{"formula": "La3Pt2Si4", "sg": "C2/m", "case": "neutral La vacancy (site 2 of 2), 27-atom cell, from the pure elements", "xc": "HSE06", "remark": "doubtful: it includes the strain energy of another functional's geometry", "formation enthalpy [eV]": 5.14}
{"formula": "zircon-type ScAsO₄", "case": "neutral vacancy on the arsenic sublattice, 36-atom cell, from the pure elements", "xc": "MACE-MPA-0 (machine-learned potential)", "formation enthalpy [eV]": 7.50}
{"formula": "CrRh₈", "sg": "I4/mmm, #139", "case": "neutral antisite chromium on the rhodium sublattice (next to 2 Cr and 10 Rh), 27-atom cell, Rh-rich", "xc": "vdW-DF-cx", "remark": "doubtful: it includes the strain energy of another functional's geometry", "formation enthalpy [eV]": 0.61}
{"formula": "Cd₈S₃Se₃Te₂", "sg": "Pm, #6", "case": "neutral interstitial hydrogen atom, 32-atom cell, from the pure elements", "xc": "PBEsol", "remark": "doubtful: the cell, or its vacuum, may be too small for this result", "formation enthalpy [eV]": 1.46}